DFT results

Dy2CuGa (space group P4/mmm), (110) face, 4.9 Å slab
functional: PBEsol
remark: not the ground state
net spin moment: 2.4 Bohr magnetons per atom

digallium pentatelluride (space group Cmc21)
functional: r2SCAN+rVV10
mean atomic volume: 32 Å³/atom

Ba4Sr4CuAg3Sb4 (space group P-43m)
functional: PBEsol
mean atomic volume: 32 Å³/atom

SrNiCuSi (space group R3m), (11-20) face, 8.1 Å slab
functional: SevenNet-0 (machine-learned potential)
γ_surf: 0.9 J m⁻²